{"compound": "ZnPtO2", "space_group": "P4/nmm", "method": "PBE", "remark": "doubtful", "mean electron effective mass [electron masses]": 0.19}
{"compound": "ordered Mo0.5W0.5Se3", "space_group": "P4cc", "method": "PBE+D3(BJ)", "remark": "doubtful: the gap is so narrow that the bands may be inverted", "mean electron effective mass [electron masses]": 0.31}